Simulation summary

L12 Ni3Ga by OFR2 => volume 11.0 Å³/atom